Within LDA, trigonal ordered Rb$_{0.5}$K$_{0.5}$ZnSb [P-3m1] is found to have a calculated E$_g$ (direct) of 0.750 eV.
Within HSE06, KCuH2 [C2/m] is found to have a calculated E$_g$ (direct) of 2.601 eV.
Within B3PW91, monoclinic ordered Ba$_{1.5}$Sr$_{0.5}$Ag$_2$Se$_3$ [Cm] is found to have a calculated E$_g$ (direct) of 2.326 eV.
Within r²SCAN, trigonal ordered In$_{0.125}$Al$_{0.875}$N [P3m1] (on the lattice of GaAl7N8) is found to have a calculated E$_g$ (direct) of 1.950 eV.
Within optB86b-vdW, orthorhombic H$_2$HgNCl [Pmma] (-1% uniaxial strain along [010]) is found to have a calculated E$_g$ (direct) of 2.659 eV.
Within r²SCAN, monoclinic AgPbAlTe$_3$ [Cm] (on the lattice of AgCdAlTe3) is found to have a calculated E$_g$ (direct) of 1.201 eV.
Within HSE06, tetragonal Ba$_2$InO$_3$F [P4/nmm] (+2% biaxial strain in the (001) plane) is found to have a calculated E$_g$ (direct) of 4.227 eV.
tetragonal Cs$_4$Li$_4$PoTe$_3$ [I4mm] was studied in vdW-DF-C09, where its calculated E$_g$ (direct) equals 2.269 eV.